Calculated properties

Task: estimate the r2SCAN result for Ca1 F2 O1 Pt1 (Pmn21).
Answer: ρ_calc 7.24 g cm⁻³, E_compound − E_competing phases 92 meV atom⁻¹, cohesive energy (E_coh) 5.13 eV atom⁻¹ and DOS at EF 0.03 per eV per atom

Q: What does r²SCAN+rVV10 give for Sn(OH)Br (Pnma)?
A: The ΔHf is -1.07 eV atom⁻¹.